DFT results

DFT-HSE06 run on cubic TiFeIrGa (F4̄3m, cubic) finished: calculated largest spacing between adjacent energy levels near the Fermi level = 1.345 eV, calculated energy gap between occupied and unoccupied states = 1.345 eV
DFT-PBEsol run on diamond cubic Si (Fd-3m), (311) surface, 6.6 Å film, hydrogen-capped finished: IP = 5.15 eV
DFT-HSE06 run on tetragonal Pb₃Sn₂SeTe₄ (I4/mmm, tetragonal), (100) surface plane, 8.9 Å slab finished: calculated band gap E_g = 0.92 eV
DFT-HSE06 run on orthorhombic V₄Cr₃Ru (Pmmm, orthorhombic) finished: electronic DOS in a window of about ±0.4 eV centered on the Fermi energy = 0.512 states/eV per atom
DFT-PBEsol run on V4SnC2Se (P-6m2), Si substituting for C, 1 in 8 finished: energy of substitution = 2.13 eV
rVV10 run on Hf4TiS4Se6 (P3m1), neutral S vacancy (site 1 of 4), 45-atom cell, from the pure elements finished: energy of formation = 4.15 eV
DFT-PBEsol run on monoclinic CaGa₄O₇ (C2/c, monoclinic), Be substitutional on Ga (BeGa) (site 2 of 2), sublattice concentration 1/8 finished: total spin magnetic moment of the cell = 1 μB, max. atomic spin moment m_s = 0.161 μB
PET-OMat-S (machine-learned potential) run on trigonal B₃P₂As (P3m1, trigonal) finished: ΔH_f = -0.26 eV per atom
HISS run on D019 Ti₃Sn, Ag substitutional on Sn (AgSn), dopant: Ag, 8.33% (remark: doubtful: the average over energy may be far from the value at the Fermi level itself, and can even change the other way) finished: electronic DOS in a window of about ±0.4 eV centered on the Fermi energy = 0.679 states/eV per atom
HSEsol run on hexagonal Ru₃Pt (P6₃/mmc, hexagonal) finished: electronic DOS in a window of about ±0.4 eV centered on the Fermi energy = 0.790 states/eV per atom
DFT-HSE06 run on MgZn2S2Se (Imm2), (100) surface, 11.7 Å film finished: electron affinity = 3.23 eV
DFT-PBEsol run on tetragonal LaNi₂GeSb (P4/nmm, tetragonal) finished: volume = 18.1 A^3/atom
DFT-PBEsol run on orthorhombic SrPd₂Sb (Pnma, orthorhombic), (001) surface plane, 9.5 Å slab finished: electronic DOS in a window of about ±0.2 eV centered on the Fermi energy = 0.474 states/eV per atom
OFR2 run on monoclinic Hf₂NiP (P2₁/m, monoclinic) finished: electronic DOS in a window of about ±0.2 eV centered on the Fermi energy = 0.582 states/eV per atom
DFT-r2SCAN run on triclinic Na₁₀Pd₅S₉O (P1, triclinic), far configuration finished: calculated largest spacing between adjacent energy levels near the Fermi level = 1.194 eV, calculated energy gap between occupied and unoccupied states = 1.194 eV
DFT-PBEsol run on triclinic Pb₂Cd₆Se₅Te₃ (P1, triclinic), neutral Se monovacancy (VSe) (site 2 of 5), 32-atom supercell, elemental reference states finished: energy of formation = 2.43 eV